Simulation summary

formula & space group & case & method & remark & result \\
\hline
rhombohedral CCaN$_{2}$ & R-3m & - & PBE0@PBE & - & calculated VBM–CBM gap 5.6 eV \\
orthorhombic HfO$_{8}$Zr$_{3}$ & Pmm2 & Y substitutional on Zr (site 1 of 2), on 1 of 6 sublattice sites & PBEsol & doubtful & net magnetic moment of the simulation cell (spin only) 0.427 μB; largest local spin magnetic moment μ$_{spin}$ 0.064 μB \\
tetragonal BNi$_{2}$ & I4/mcm & (101) face, 8.1 Å slab & PBE & - & E$_{surf}$ 2.3 J m-2 \\
PSnSr & - & film with its surfaces parallel to the (100) planes, ~9 Å thick, indexed on the ordered crystal's axes & PBE+SOC & - & density of states N(E) averaged over approximately E$_{F}$ ± 0.2 eV 0.325 states/eV per atom \\
orthorhombic LaSc & Pmma & - & PBEsol & doubtful: the cell and its end members may not have kept one structure & ΔE$_{mix}$ vs. P63/mmc Sc and P63/mmc La 47.42 meV/atom \\
HgBa2CuO4 & P4/mmm & Ag substituting for Hg, 1 in 4 & r2SCAN & doubtful: it includes the strain energy of another functional's geometry & substitution energy 0.4 eV \\
trigonal Al$_{2}$AsP & P3m1 & (11-20) face, 7.9 Å slab & LDA & - & E$_{vac}$ − E$_{VBM}$ 5.8 eV \\
tetragonal AlGa$_{3}$P$_{4}$ & P-4m2 & Sb substitutional on P (next to 4 Ga), on 1 of 16 sublattice sites & LDA & doubtful: it includes the strain energy of another functional's geometry & substitution energy 0.9 eV \\